Q: What does r2SCAN+rVV10 give for a Cl atom (in Cl5Si2; bonded to Si; one of 4 alike) of reacted Si2Cl6 (split into Cl5FSi2 (with F from the slab, on Hf) and Cl (on Hf)) on amorphous HfO2 with 6.7 F per nm² (coverage 0.84 per nm²) (remark: one small patch, and a learned potential made the glass; the surface is metastable, as it has a lower form; other products may be lower)?
A: The length of the Cl–Si bond is 2.04 Å and the height z (z = 0 at the top heavy atom of the adsorbate-free surface) is 0.1 Å.